First-principles data

According to DFT (LDA), Sr₃Ca₃As₄Sb₂ (P6̄2m, #189) (remark: doubtful: it includes the strain energy of another functional's geometry) has a formation energy per atom of -1.12 eV atom⁻¹. At the hybrid DFT (HSE06) level, Ni7PtAl4 (Pm) shows a formation energy per atom of -0.59 eV atom⁻¹. According to DFT (LDA), CaTl₂Bi₂ (P6₃/mmc, #194) (remark: doubtful: it includes the strain energy of another functional's geometry) has a formation energy per atom of -0.20 eV atom⁻¹. At the MACE-MPA-0 (machine-learned potential) level, SrYMg₄Ir₂ (Amm2, #38) shows a formation energy per atom of -0.37 eV atom⁻¹. At the r2SCAN+D3(BJ) level, ZrMo₃S₅Te₃ (P3m1, #156) shows a formation energy per atom of -0.82 eV atom⁻¹. According to DFT (PBEsol), Ru2CoNiAl4 (P4mm) has a formation energy per atom of -0.64 eV atom⁻¹. At the PET-OMat-S (machine-learned potential) level, Sc₂Zr₃Co₂ (C2/m, #12) shows a formation energy per atom of -0.23 eV atom⁻¹. At the DFT (r2SCAN) level, Zn₇S₅Se₂ (C2/m, #12) (remark: doubtful: it includes the strain energy of another functional's geometry) shows a formation energy per atom of -0.63 eV atom⁻¹. At the rMS-RPBEl level, PtAuF4 (C2/m) shows a formation energy per atom of -0.61 eV atom⁻¹. At the PBEsol+D3(BJ) level, Hg₂Be₂S₃Te (P4mm, #99) (remark: doubtful: it includes the strain energy of another functional's geometry) shows a formation energy per atom of -0.27 eV atom⁻¹. At the DFT (r2SCAN) level, WMo₃CrC₅ (Amm2, #38) shows a formation energy per atom of -0.11 eV atom⁻¹. At the r2SCAN+SOC level, Ag₄PbBi (F4̄3m, #216) shows a formation energy per atom of 0.08 eV atom⁻¹. According to DFT (r2SCAN), Cr₂ZrTi₂CN₄ (Imm2, #44) has a formation energy per atom of -1.30 eV atom⁻¹. At the DFT (r2SCAN) level, Fe₆CoPt₂Mn (P4mm, #99) (remark: doubtful: it includes the strain energy of another functional's geometry) shows a formation energy per atom of -0.08 eV atom⁻¹. At the PET-OMat-S (machine-learned potential) level, Pt₂Ni₃CuAl₆ (Amm2, #38) shows a formation energy per atom of -0.68 eV atom⁻¹. At the rMS-RPBEl level, In₂SnGeGa₂S₆ (Amm2, #38) (remark: doubtful: it includes the strain energy of another functional's geometry) shows a formation energy per atom of -0.19 eV atom⁻¹.